With PET-OMAD-S+D3(BJ) (machine-learned potential), we obtain for Al4SbAs3 (P-43m) (+1.5% biaxial strain in the (001) plane, other dimensions held) a strain-induced change in total energy of 4.790 meV/atom and an average in-plane stress (σ_xx + σ_yy)/2 (tensile > 0) of 2.091 GPa.
Calculations on In3GaAs2Sb2 (P-4m2) (-0.75% biaxial strain in the (001) plane) with GGA-PBE yield a strain-induced change in total energy of 0.774 meV/atom and an average in-plane stress (σ_xx + σ_yy)/2 (tensile > 0) of -0.510 GPa.
With revPBE, we obtain for LiNbO3 (P4mm) (+3.38% shear strain between [001] and [110]) (remark: doubtful: it relaxed to a cell whose proportions differ from the given one's by over 8%) a strain-induced change in total energy of 1.014 meV/atom and a σ_shear of 0.704 GPa.
Calculations on Cd2Hg3Se2Te3 (Imm2, No. 44) (+3% biaxial strain in the (001) plane) with Stillinger-Weber (force field) yield a strain-induced change in total energy of 10.09 meV/atom and an average in-plane stress (σ_xx + σ_yy)/2 (tensile > 0) of 1.681 GPa.
With SevenNet-0 (machine-learned potential), we obtain for lead zirconate titanate 50/50 (Pmm2, No. 25) (-1.5% uniaxial strain along [100]) a strain-induced change in total energy of 1.109 meV/atom and a uniaxial stress (tension positive) of -1.589 GPa.
With GGA-PBEsol, we obtain for Hf4Co7Ge6 (Im-3m) (+1.2% biaxial strain in the (110) plane) a strain-induced change in total energy of 4.741 meV/atom and an average in-plane stress (σ_xx + σ_yy)/2 (tensile > 0) of 4.522 GPa.
Calculations on InAlPSb (R3m, No. 160) (+3% biaxial strain in the (0001) plane) with SevenNet-0 (machine-learned potential) yield a strain-induced change in total energy of 10.29 meV/atom and an average in-plane stress (σ_xx + σ_yy)/2 (tensile > 0) of 1.998 GPa.
With MACE-MPA-0 (machine-learned potential), we obtain for Fe3Ni3O8 (Imm2) (+0.8% uniaxial strain along [001]) a strain-induced change in total energy of 0.285 meV/atom and a uniaxial stress (tension positive) of 1.070 GPa.
With PET-OMat-S (machine-learned potential), we obtain for Ag8Cu7Al (P3m1, No. 156) (-1.5% uniaxial strain along [11-20]) a strain-induced change in total energy of 1.003 meV/atom and a uniaxial stress (tension positive) of -1.460 GPa.
Calculations on Si2GeSn (P3m1, No. 156) (-1.5% uniaxial strain along [11-20]) with PET-OMat-S (machine-learned potential) yield a strain-induced change in total energy of 1.806 meV/atom and a uniaxial stress (tension positive) of -1.528 GPa.
With PBE+D3(BJ), we obtain for 1T-HfSe2 (P-3m1) (-3% biaxial strain in the (0001) plane) a strain-induced change in total energy of 20.19 meV/atom and an average in-plane stress (σ_xx + σ_yy)/2 (tensile > 0) of -4.337 GPa.
Calculations on a sheet of SnSSe (+2.4% biaxial strain in its plane) with MACE-MPA-0 (machine-learned potential) yield a strain-induced change in total energy of 11.14 meV/atom and a mean in-plane 2D stress (positive = tensile) of 1.693 N/m.
With MS2, we obtain for Si4Ge3C (P-43m) (-1% uniaxial strain along [111]) (remark: doubtful: it includes the strain energy of another functional's geometry) a strain-induced change in total energy of -0.921 meV/atom.
Calculations on Sn2SSe (Pmm2, No. 25) (-0.5% uniaxial strain along [010]) with GGA-PBE yield a strain-induced change in total energy of 0.249 meV/atom and a uniaxial stress (tension positive) of -0.585 GPa.
Calculations on GeSiO4 (C2, No. 5) (+0.8% biaxial strain in the (001) plane) with SevenNet-l3i5 (machine-learned potential) yield a strain-induced change in total energy of 0.437 meV/atom and an average in-plane stress (σ_xx + σ_yy)/2 (tensile > 0) of 0.541 GPa.
With GGA-PBE, we obtain for hexagonal WO3 (P6/mmm) (+3% shear strain between [11-20] and [1-100]) a strain-induced change in total energy of 6.153 meV/atom and a σ_shear of 4.261 GPa.
With r²SCAN, we obtain for wurtzite beryllium selenide (+1.5% biaxial strain in the (0001) plane) a strain-induced change in total energy of 4.302 meV/atom and an average in-plane stress (σ_xx + σ_yy)/2 (tensile > 0) of 2.792 GPa.
Calculations on HgZnTe2 (P-4m2, No. 115) (+1.5% biaxial strain in the (110) plane) with Stillinger-Weber (force field) yield a strain-induced change in total energy of 2.376 meV/atom and an average in-plane stress (σ_xx + σ_yy)/2 (tensile > 0) of 0.824 GPa.
Calculations on ScInSiGeO7 (P1) (+2.4% biaxial strain in the (001) plane, other dimensions held) with SevenNet-0 (machine-learned potential) yield a strain-induced change in total energy of 13.18 meV/atom and an average in-plane stress (σ_xx + σ_yy)/2 (tensile > 0) of 6.636 GPa.
Calculations on Pb3Ti2SnO9 (P4mm, No. 99) (+0.75% biaxial strain in the (001) plane) with GGA-PBE (remark: doubtful: it includes the strain energy of another functional's geometry) yield a strain-induced change in total energy of 1.343 meV/atom.
With GFN1-xTB (tight binding), we obtain for Sn3Si7 (R3m) (-0.8% biaxial strain in the (0001) plane) a strain-induced change in total energy of 1.365 meV/atom and an average in-plane stress (σ_xx + σ_yy)/2 (tensile > 0) of -1.112 GPa.
Calculations on Zn2SiGeP4 (Pc, No. 7) (+3.6% biaxial strain in the (010) plane, other dimensions held) with GGA-PBEsol yield a strain-induced change in total energy of 30.38 meV/atom and an average in-plane stress (σ_xx + σ_yy)/2 (tensile > 0) of 6.544 GPa.
Calculations on CdCl2-type anhydrous magnesium chloride (+1% biaxial strain in the (0001) plane) with PBE+D3(BJ) yield a strain-induced change in total energy of 1.109 meV/atom and an average in-plane stress (σ_xx + σ_yy)/2 (tensile > 0) of 0.834 GPa.
With MACE-MPA-0 (machine-learned potential), we obtain for VNbO4 (Cmmm, No. 65) (+2.4% biaxial strain in the (001) plane) a strain-induced change in total energy of 10.19 meV/atom and an average in-plane stress (σ_xx + σ_yy)/2 (tensile > 0) of 5.794 GPa.